Computed values

compound	system	functional	remark	ΔE_seg (bulk Ru substitutional reference, negative = exothermic segregation) [eV]
phosphorus at the (11-22)[1-100] symmetric tilt grain boundary in hcp ruthenium	substitutional at a Ru site 1.2 Å from the GB plane, one solute per 0.95 nm²	r2SCAN	this method missed its lab check	-0.64
Ta at the coincidence interface of Ru(0001) with N-terminated TiN(111)	substituting on the most compressed Ru site, one solute atom per 1.01 nm², matched at 16:13 surface cells, rotated by 13.9°, TiN strained by 0.3% and 0.3%	r2SCAN	not checked against measurements; an idealized interface, with no sites tried inside the TiN	-1.66